DFT results

Calculations on the reaction Hf(NMe2)4 → Hf(NMe2)3* + NMe2* (with further changes of bonds; Hf(NMe2)4 = tetrakis(dimethylamido)hafnium) on pristine NiSi(010) in the Pnma setting, where b is the smallest lattice parameter (1.13 nm² periodic slab, gas held at 10 Pa) with transition-state theory on optB88-vdW//r2SCAN+rVV10 (remark: r2SCAN+rVV10 missed its lab check on sticking probabilities; a lower path may exist; crowded by its periodic images; other bonds change too; the product can fall back, so it assumes a further step that takes 1 s; the slab has a lower form) yield a lg(r_net / s⁻¹) per site, competing pathways excluded, T = 150 °C of 0.2, a lg(r_net / s⁻¹) per site, competing pathways excluded, T = 250 °C of 2.2, a lg(r_net / s⁻¹) per site, competing pathways excluded, T = 350 °C of 1.9 and a lg(r_net / s⁻¹) per site, competing pathways excluded, T = 450 °C of 1.5.